{"formula": "zinc-blende GaP", "sg": "F-43m", "case": "Ga on P's site, net spin 2 μB at charge 0 and 1 μB at charge -1", "xc": "DFT-r2SCAN", "remark": "the spin is unsure; from an extrapolated curve; such barriers missed their lab check, and real ones can be far lower", "classical electron capture barrier at charge 0 from the configuration coordinate diagram [eV]": 0.89, "classical hole capture barrier at charge -1 from the configuration coordinate diagram [eV]": 0.26}